Computed values

When the etch step (*O)2SiF2 + CHF3(g) → (*O)SiF3 + *OCHF2 (CHF3 breaking the Si-O back bond; once the site has reacted with 1 HF) on amorphous SiO2 with a surface OH concentration of 4.1 × 10¹⁴ cm⁻² (cleavage of the 1.61 Å bond of the Si initially coordinated by F at 1.57 and 1.58 Å and O at 1.60 and 1.61 Å, cell area 1.45 nm²) is calculated with r2SCAN+rVV10 (remark: one patch of a glass that a learned potential made; one site of one small amorphous model; the surface is metastable, as it has a lower form; charges from the smooth valence density), the sum of the Bader charges of the atoms from the gas phase (products adsorbed) is -0.25 e. When the etch step (*N)2(*NH)SiF + HF(g) → (*N)2SiF2···*NH2 (HF adding across the Si-N back bond (to *NH)) on β-Si3N4(0001) with 6.0 OH and 6.0 NH per nm² (1.50 nm² cell) is calculated with r2SCAN+rVV10 (remark: the surface is metastable, as it has a lower form; charges from the smooth valence density), the net Bader charge on the atoms originating from the gas at the transition state is -0.28 e and the sum of the Bader charges of the atoms from the gas phase (products adsorbed) is -0.34 e.